First-principles data

## TcAgF6 [R-3]
r2SCAN meta-GGA results
bulk modulus: 20 GPa

## LaCrO4 [I41/a]
DFT (PBEsol) results
bulk modulus: 136 GPa